DFT results

Compound  System  Theory  Remark  Result
clean 2×1-reconstructed Si(001)  reaction GeH3SiH3(g) → GeH2SiH3* + H* (dissociative adsorption) at the two atoms of one dimer (bare Si and bare Si), 2.36 nm² cell  r2SCAN+rVV10  -  zero-point vibrational energy (ZPVE) correction to the barrier from the adsorbed state -0.02 eV; ZPE correction to the TS energy (relative to separated reactants) 0.00 eV; vibrational zero-point contribution to the adsorption energy ΔE_ads in the pre-reaction complex 0.01 eV; zero-point correction to the reaction energy (from the separated reactants to the product) 0.03 eV
amorphous SiO₂ surface bearing 4.1 OH per square nanometre  etch step (*O)2SiF2 + HF(g) → (*O)SiF3 + *OH (HF breaking the Si-O back bond; once the site has reacted with 1 HF), at a site where one Si atom starts bonded to F at 1.57, F at 1.58, O at 1.59, O at 1.61 Å, 1.45 nm² cell  r2SCAN+rVV10  one patch of a glass that a learned potential made; one site of one small amorphous model; the surface is metastable, as it has a lower form  zero-point energy contribution to the activation energy from the adsorbed state -0.09 eV; ZPE correction to the transition-state energy (vs. separated reactants) 0.00 eV; ZPE contribution to the adsorption energy of the unreacted adsorbed state 0.08 eV; reaction ZPE change, ΔZPE_rxn (product minus separated reactants) 0.09 eV
hydrogen-terminated Si(001)-2×1 surface  reaction SiHCl(g) + H* → SiH2Cl* (insertion in a surface bond) at a surface Ge atom next to Ge, 2.36 nm² cell  r2SCAN+rVV10  -  ZPE contribution to the surface reaction barrier E_a, referenced to the adsorbed reactant -0.02 eV; ZPE correction to the transition state energy, referenced to the separated reactants 0.04 eV; change in the pre-reaction adsorption energy on including ZPE 0.06 eV; difference in zero-point energy between the product and the separated reactants (product minus reactants) 0.11 eV